DFT results

With the study of a defect (r²SCAN, against HSE06's band edges), we obtain for the point defect H_i in LaTlTe2 (R-3m, rhombohedral) an E_f(defect) at EF = (EV + EC)/2 for the most favorable chemical potentials of 1.17 eV.
With the study of a defect (r²SCAN, against HSE06's band edges, with one trapped carrier's self-interaction removed), we obtain for Li on Mg's site in Mg2SeS (I-42d) an E_f(defect) at EF = (EV + EC)/2 for the most favorable chemical potentials of 0.42 eV.